compound; symmetry; system; method; remark; energy in BEEF-vdW above the mixture of its competing phases [meV per atom]
RbKCl; P4/nmm, #129; compare: mixture; BEEF-vdW against the same mixture; -; 62
Rb2SF6; Pc, #7; compare: mixture; BEEF-vdW against the same mixture; relaxed again to a volume 10% larger than its try's; 33